DFT results

With TM, we obtain for ordered LaTe0.5S0.5 [R3m, no. 160] a mean Fermi velocity of 2.826 10⁵ m/s. Calculations on CaAg2In [Fm-3m, no. 225] (at the lattice parameters of YAg2In) with r2SCAN (remark: doubtful) yield a mean Fermi velocity of 8.308 10⁵ m/s. Calculations on MgPtPd2 [P4/mmm] with PBEsol (remark: doubtful) yield a mean Fermi velocity of 3.530 10⁵ m/s. Calculations on LaTi3 [P-6m2, no. 187] with HSE06 (remark: doubtful) yield a mean Fermi velocity of 3.446 10⁵ m/s. Calculations on In [R-3m, no. 166] with vdW-DF-C09 (remark: doubtful) yield a mean Fermi velocity of 11.10 10⁵ m/s. With r2SCAN, we obtain for LaEr2Ga [P4/mmm, no. 123] a mean Fermi velocity of 1.571 10⁵ m/s, a spin polarisation near the Fermi level of -57.51 % and a largest spin moment on one atom of 2.828 μB. With PBEsol, we obtain for CdCuZn2 [P4/mmm, no. 123] (remark: doubtful) a mean Fermi velocity of 13.02 10⁵ m/s. Calculations on WCo2Cu [I4/mmm, no. 139] with HISS yield a mean Fermi velocity of 5.935 10⁵ m/s. Calculations on SrLa2Ag [P4mm, no. 99] with PBEsol (remark: doubtful) yield a mean Fermi velocity of 2.474 10⁵ m/s. With WC+SOC, we obtain for FeGa [Pm-3m] a mean Fermi velocity of 2.453 10⁵ m/s and a largest spin moment on one atom of 0.783 μB. Calculations on Ca3Zn [P-6m2, no. 187] with LDA (VWN) (remark: doubtful) yield a mean Fermi velocity of 2.381 10⁵ m/s. With LDA, we obtain for MgScZr [P3m1] (remark: doubtful) a mean Fermi velocity of 2.030 10⁵ m/s. With LDA, we obtain for NbTaAl2 [Cmmm] (remark: doubtful) a mean Fermi velocity of 4.775 10⁵ m/s. With r2SCAN, we obtain for Sr2Rh [Fm-3m, no. 225] a mean Fermi velocity of 3.345 10⁵ m/s, a Drude plasma energy (mean over directions) of 3.276 eV and a resistivity times mean free path, ρλ (mean over directions) of 16.69 10⁻¹⁶ Ω m². Calculations on Ir3Au [Cmmm, no. 65] (at the lattice parameters of Pt3Au) with TM (remark: doubtful) yield a mean Fermi velocity of 3.211 10⁵ m/s. Calculations on Pt3Cd [Pm-3m] with rSCAN (remark: doubtful) yield a mean Fermi velocity of 4.227 10⁵ m/s. With HSE06, we obtain for LaAlGe [P-6m2, no. 187] (remark: doubtful) a mean Fermi velocity of 4.657 10⁵ m/s. Calculations on Sc2RuPt [P4/mmm, no. 123] with HSE06 (remark: doubtful) yield a mean Fermi velocity of 6.821 10⁵ m/s. Calculations on Y2InAl [Amm2] with r2SCAN+rVV10 (remark: doubtful) yield a mean Fermi velocity of 2.952 10⁵ m/s. With HLE17, we obtain for beta-ZrSi [Cmcm, no. 63] (under uniaxial strain of -1.2% in the [010] direction) (remark: doubtful) a mean Fermi velocity of 4.197 10⁵ m/s. With vdW-DF3-opt1, we obtain for MoAu [Cmme, no. 67] (at the lattice parameters of NbAu) a mean Fermi velocity of 4.615 10⁵ m/s. Calculations on ZrRhAuZn [I-4m2, no. 119] with HSE06 yield a mean Fermi velocity of 3.105 10⁵ m/s. Calculations on AlSb [P63/mmc, no. 194] with HSE06 yield a mean Fermi velocity of 9.767 10⁵ m/s. With PBEsol, we obtain for ordered Ta0.5Nb0.5Zn [P4/mmm, no. 123] (remark: doubtful) a mean Fermi velocity of 5.644 10⁵ m/s. With HSE06, we obtain for Ti2S [P-3m1] (remark: doubtful) a mean Fermi velocity of 2.742 10⁵ m/s. Calculations on MgNbPt2 [P4/mmm, no. 123] with PBEsol (remark: doubtful) yield a mean Fermi velocity of 5.976 10⁵ m/s. Calculations on SrGa2Bi [P4/mmm, no. 123] with LAK (remark: doubtful) yield a mean Fermi velocity of 6.404 10⁵ m/s. Calculations on ScZrRuZn [F-43m, no. 216] with revTPSS (remark: doubtful) yield a mean Fermi velocity of 3.531 10⁵ m/s. Calculations on InSb [I41/amd, no. 141] with AM05 (remark: doubtful) yield a mean Fermi velocity of 10.73 10⁵ m/s. Calculations on AgMg2Ga [R3m, no. 160] with SOGGA yield a mean Fermi velocity of 8.501 10⁵ m/s. Calculations on Ta2ZnAl [I4/mmm, no. 139] (at the lattice parameters of Ta2AuAl) with SOGGA (remark: doubtful) yield a mean Fermi velocity of 5.327 10⁵ m/s, a Drude plasma energy (along c) of 4.277 eV and a resistivity times mean free path, ρλ (along c) of 15.61 10⁻¹⁶ Ω m². Calculations on Au3Zn [Cmmm, no. 65] (at the lattice parameters of Au3Ag) with WC (remark: doubtful) yield a mean Fermi velocity of 10.29 10⁵ m/s.